{"compound": "rhombohedral BiFeO3", "system": "neutral bismuth antisite on the iron site, 30-atom simulation cell", "method": "HSEsol", "theoretical largest Eg near the Fermi energy [eV]": 2.270, "theoretical energy gap between occupied and unoccupied states [eV]": 2.270, "total spin moment ms of the cell [μB]": 1, "largest atomic spin magnetic moment [μB]": 3.912}
{"compound": "HgTe", "space_group": "P3221", "system": "Se substituting for Te, 1 in 12", "method": "DFT (PBEsol)", "remark": "doubtful: it includes the strain energy of another functional's geometry", "ΔE_sub [eV]": -0.15}
{"compound": "Hf4 S3 Se4 Te1", "system": "free-standing 2D crystal", "method": "SevenNet-l3i5 (machine-learned potential)", "mixing energy relative to isostructural Hf4S3Se5 and Hf4S3Te5 sheets [meV/atom]": -3.080}
{"compound": "C4 Ge1 Si3 Sn2", "space_group": "Cm", "system": "carbon-site nitrogen (next to 4 Sn), substitution level 1/12", "method": "DFT (PBEsol)", "lattice constant a [angstrom]": 5.866, "length of lattice vector b [angstrom]": 3.386, "lattice parameter c [angstrom]": 14.55, "mean dopant-site bond length (CN = 4) [angstrom]": 2.154, "ΔV/V (per-atom volumes) [%]": -0.294}
{"compound": "ZnAl2O4 spinel", "space_group": "Fd-3m", "method": "HSE06@PBE", "theoretical VBM–CBM gap [eV]": 5.95}
{"compound": "Hf2 S3 Se4 Sn2 Te1", "system": "free-standing 2D crystal", "method": "RPBE", "mixing energy relative to isostructural HfSnS2Se2 and HfSnTe2Se2 sheets [meV/atom]": -13.15}
{"compound": "Ge4SSe3", "space_group": "Pm", "system": "neutral Ge-on-S antisite, 32-atom cell, from the pure elements", "method": "rVV10", "formation energy E_f [eV]": 2.37}
{"compound": "β-GaSe", "space_group": "P63/mmc", "system": "free-standing 2D crystal, 1 layer thick", "method": "PBE+D3(BJ)", "cleavage energy [J/m2]": 0.30}
{"compound": "N2 Ta1 W1", "space_group": "P3m1", "system": "(11-20) slab, 4.5 Å thick", "method": "DFT (PBEsol)", "electronic density of states near the Fermi level (within about 0.2 eV) [states/eV per atom]": 0.374}
{"compound": "β-Mg2Si", "system": "neutral lithium in an interstitial position, 24-atom simulation cell", "method": "DFT (PBE)", "theoretical energy gap between occupied and unoccupied states [eV]": 0.000}
{"compound": "Pt1 Se4 Sn1", "space_group": "P-3m1", "system": "platinum-site bismuth, substitution level 1/4", "method": "DFT (LDA)", "electronic density of states near the Fermi level (within about 0.4 eV) [states/eV per atom]": 0.318}
{"compound": "C3 Hf1 Ta2", "space_group": "P-3m1", "system": "(10-10) slab, 5.5 Å thick", "method": "DFT (PBEsol)", "specific surface energy [J/m2]": 4.10}
{"compound": "MAX-phase Zr2InN", "method": "DFT (PBEsol)", "electronic density of states near the Fermi level (within about 0.4 eV) [states/eV per atom]": 0.398}
{"compound": "Ag2 Na1", "space_group": "Fd-3m", "system": "neutral vacant sodium site, Ag-rich case, periodic cell with 24 atoms", "method": "DFT (PBE)", "formation energy E_f [eV]": 0.79}
{"compound": "Hg8 S3 Se3 Te2", "space_group": "P3m1", "method": "r2SCAN+D3(BJ)", "theoretical energy gap between occupied and unoccupied states [eV]": 0.000}
{"compound": "Hf1 Mo1 S6 Sn1", "system": "free-standing 2D crystal", "method": "DFT (r2SCAN)", "remark": "doubtful: the cell and its end members may not have kept one structure", "mixing energy relative to isostructural HfSn2S6 and HfMo2S6 sheets [meV/atom]": 33.15}